First-principles data

Compound & Method & Remark & Result \\
\hline
one Ar atom on free-standing monolayer 1H-WSe2 with two Se vacancies, one in each face and as close as they can be & HSE06-D3(BJ) on r2SCAN+rVV10 geometries & r2SCAN+rVV10 missed its lab check on the few such cases measured; bonds of the sheet break open; new bonds form within the sheet; partly strain, at r2SCAN+rVV10's lattice constant & permeation TS energy (gas-phase reference) 5.06 eV; E$_a$ for membrane permeation (from the physisorbed state) 5.25 eV \\
one N2 molecule on free-standing monolayer h-BN with a four-atom hole (one N and its three neighbours) whose 6 rim atoms each carry one H & rev-vdW-DF2 on r2SCAN+rVV10 geometries & r2SCAN+rVV10 missed its lab check on the few such cases measured; partly strain, at r2SCAN+rVV10's lattice constant & permeation TS energy (gas-phase reference) 1.36 eV; E$_a$ for membrane permeation (from the physisorbed state) 1.51 eV \\
one Ne atom on free-standing pristine monolayer InSe & RPBE-D3(0) on r2SCAN+rVV10 geometries & r2SCAN+rVV10 missed its lab check on the few such cases measured; partly strain, at r2SCAN+rVV10's lattice constant & permeation TS energy (gas-phase reference) 2.61 eV; E$_a$ for membrane permeation (from the physisorbed state) 2.64 eV; energy barrier from the in-pore well to the highest point of the permeation path 1.56 eV \\
one Ne atom on free-standing monolayer 1H-MoS2 with two neighbouring S vacancies in the upper face & RPBE-D3(0) on r2SCAN+rVV10 geometries & r2SCAN+rVV10 missed its lab check on the few such cases measured; bonds of the sheet break open; new bonds form within the sheet; partly strain, at r2SCAN+rVV10's lattice constant & permeation TS energy (gas-phase reference) 7.50 eV; permeation barrier measured from the upper-side physisorbed state 7.55 eV \\
one Ne atom on free-standing monolayer 1H-WSe2 with one Se vacancy in the upper face & rev-vdW-DF2 on r2SCAN+rVV10 geometries & r2SCAN+rVV10 missed its lab check on the few such cases measured; bonds of the sheet break open; new bonds form within the sheet; partly strain, at r2SCAN+rVV10's lattice constant & permeation TS energy (gas-phase reference) 6.93 eV; permeation barrier measured from the upper-side physisorbed state 6.99 eV; energy barrier from the in-pore well to the highest point of the permeation path 4.09 eV \\
one Ar atom on free-standing graphene with a trivacancy & r2SCAN+rVV10 & r2SCAN+rVV10 missed its lab check on the few such cases measured & permeation TS energy (gas-phase reference) 4.71 eV; ΔE$_{ads}$ in the physisorption well (negative when bound) -0.115 eV \\
one NH$_3$ molecule on free-standing monolayer 1H-MoS$_2$ with a hole of one ring (three Mo and three S columns) & RPBE-D3(0) on r2SCAN+rVV10 geometries & r2SCAN+rVV10 missed its lab check on the few such cases measured; the empty sheet may be in a higher spin state; one such state, which may not be the lowest & chemisorbed-state energy referenced to the gas phase -1.83 eV \\
one O$_2$ molecule on free-standing graphene with a hexagonal pore made by removing one C6 ring & HSE06-D3(BJ) on r2SCAN+rVV10 geometries & r2SCAN+rVV10 missed its lab check on the few such cases measured; one such state, which may not be the lowest & dissociative chemisorption energy relative to the free gas molecule -9.30 eV \\
one He atom on free-standing monolayer 1H-MoS2 with a vacancy of one Mo and all its six S neighbours & RPBE-D3(0) on r2SCAN+rVV10 geometries & r2SCAN+rVV10 missed its lab check on the few such cases measured; the empty opening is metastable; partly strain, at r2SCAN+rVV10's lattice constant & permeation TS energy (gas-phase reference) 0.39 eV; E$_a$ for membrane permeation (from the physisorbed state) 0.43 eV \\
single N$_2$ molecule on suspended 1H-WS$_2$ monolayer with two V_S, upper and lower face, at the nearest possible sites & r2SCAN+rVV10 & r2SCAN+rVV10 missed its lab check on the few such cases measured; one such state, which may not be the lowest & dissociative chemisorption energy relative to the free gas molecule -2.50 eV \\